DFT results

optB88-vdW//rev-vdW-DF2 run on the reaction Al(N(CH3)2)2(iPr-amd)* → Al(N(CH3)2)(iPr-amd)* + N(CH3)2* on Al-terminated θ-CuAl2(001), iPr-amd: N,N'-diisopropylacetamidinate (remark: this method puts whole depositions too far uphill) finished: reaction energy (each species adsorbed separately) = -0.10 eV
rev-vdW-DF2 run on SiN adsorbed on δ-Ni₂Si(100) (b < a < c setting) with Ni termination (remark: this method missed its lab check) finished: formation energy (against NH3(g), SiH4(g) and H2(g)) = -0.13 eV
transition-state theory on rev-vdW-DF2 on r2SCAN+rVV10 geometries run on one Xe atom on free-standing graphene with a six-atom hole (one ring) whose 6 rim atoms each carry one H (remark: not checked against measurements; rough, by a factor of ten or more; no tunnelling) finished: log10 of the rate of crossing the barrier through the sheet in s⁻¹ (per opening, from the gas at 1 bar, 25 °C) = -60.3, log10 of the rate of crossing the barrier through the sheet in s⁻¹ (per opening, from the gas at 1 bar, 400 °C) = -23.6
a collision-limit estimate on r2SCAN-D4//PBE0-D3(BJ) run on gas-phase reaction Mg(NH2)2 → Mg(NH2) + NH2 (remark: not checked against measurements) finished: log10 of an upper bound on the high-pressure rate constant in s⁻¹ (200 °C) = -18.4, log10 of an upper bound on the high-pressure rate constant in s⁻¹ (300 °C) = -12.2, log10 of an upper bound on the high-pressure rate constant in s⁻¹ (400 °C) = -7.8